First-principles data

[DFT-HSE06] Al₅W₂(100) slab (P4/mbm), 4.6 Å thin film: density of states within about 0.2 eV of the Fermi level = 0.434 states/eV per atom
[MS-PBEl] W₄Ti(110) slab (I4/m), 14.9 Å thin film: density of states within about 0.2 eV of the Fermi level = 0.748 states/eV per atom
[rev-vdW-DF2] SnAuNiSb, (11-20) film, ca. 10 Å thick, in the ordered crystal's own setting, outermost Sn sites occupied by Pb: density of states within about 0.2 eV of the Fermi level = 0.529 states/eV per atom
[DFT-HSE06] Ru2CoAl3 (P-3m1), (11-20) surface, 10.4 Å film: density of states within about 0.2 eV of the Fermi level = 0.287 states/eV per atom, spin polarisation near the Fermi level = -3.04 %, largest spin moment on one atom = 2.013 μB
[DFT-PBEsol] GaNb(001) slab (I4₁/amd), 19.7 Å thin film: density of states within about 0.2 eV of the Fermi level = 0.538 states/eV per atom
[DFT-r2SCAN] Zr₃MgN₄(100) slab (I4/mmm), 4.5 Å thin film (remark: doubtful): density of states within about 0.2 eV of the Fermi level = 0.356 states/eV per atom
[DFT-PBEsol] L21 InCu₂Gd(110) slab, 4.6 Å thin film: density of states within about 0.2 eV of the Fermi level = 1.118 states/eV per atom, spin polarisation near the Fermi level = -36.73 %, largest spin moment on one atom = 6.932 μB
[DFT-PBEsol] AgCo₃Ir₂(112̄0) slab (P3m1), 8.0 Å thin film: density of states within about 0.2 eV of the Fermi level = 1.199 states/eV per atom, spin polarisation near the Fermi level = -25.63 %, largest spin moment on one atom = 1.940 μB
[DFT-r2SCAN] RhCa₈(111) slab (Fm3̄m), 6.4 Å thin film (remark: doubtful): density of states within about 0.2 eV of the Fermi level = 0.862 states/eV per atom
[r2SCAN+SOC] AgAuSr(110) slab (Pnma), 6.0 Å thin film: density of states within about 0.2 eV of the Fermi level = 0.297 states/eV per atom
[DFT-HSE06] Ag₄Pd₃(100) slab (Immm), 5.6 Å thin film (remark: doubtful): density of states within about 0.2 eV of the Fermi level = 0.208 states/eV per atom
[HISS] Mo₄W₂Nb (I4mm): density of states within about 0.2 eV of the Fermi level = 0.262 states/eV per atom
[HSE06+D3(BJ)] TaPdF₆ (C2/m), sheet, layer count 1: density of states within about 0.2 eV of the Fermi level = 0.576 states/eV per atom
[v2-sregTM] AlAg₂Te₃(010) slab (Cc), 19.9 Å thin film: density of states within about 0.2 eV of the Fermi level = 0.617 states/eV per atom
[DFT-r2SCAN] MoPAs (Cmc21): density of states within about 0.2 eV of the Fermi level = 0.162 states/eV per atom
[PBEsol+SOC] PuPt (Cmcm): density of states within about 0.2 eV of the Fermi level = 3.137 states/eV per atom, largest spin moment on one atom = 4.620 μB, largest orbital moment on one atom, in size = 2.629 μB
[HISS] Cu2ZnAl2 (Pmmn), (100) surface, 4.1 Å film (remark: doubtful): density of states within about 0.2 eV of the Fermi level = 0.342 states/eV per atom
[DFT-HSE06] CoNiGe (P-62m): density of states within about 0.2 eV of the Fermi level = 0.323 states/eV per atom
[DFT-r2SCAN] Al₃AgNi₂(110) slab (P4/mmm), 4.1 Å thin film (remark: doubtful): density of states within about 0.2 eV of the Fermi level = 0.499 states/eV per atom
[r2SCAN+SOC] Hf2Ga2Al (Fdd2), (100) surface, 11.6 Å film: density of states within about 0.2 eV of the Fermi level = 0.535 states/eV per atom
[DFT-HSE06] Zn₂Ti₃O(001) slab (P4₁32), 8.4 Å thin film: density of states within about 0.2 eV of the Fermi level = 0.437 states/eV per atom
[r2SCAN+SOC] Ti₄HfN₄(001) slab (I4/m), 4.2 Å thin film (remark: doubtful): density of states within about 0.2 eV of the Fermi level = 0.458 states/eV per atom
[DFT-r2SCAN] PdCo₆ (R3̄m): density of states within about 0.2 eV of the Fermi level = 0.756 states/eV per atom, spin polarisation near the Fermi level = -63.55 %, largest spin moment on one atom = 2.009 μB
[DFT-r2SCAN] WV(100) slab (P4/nmm), 9.2 Å thin film: density of states within about 0.2 eV of the Fermi level = 1.012 states/eV per atom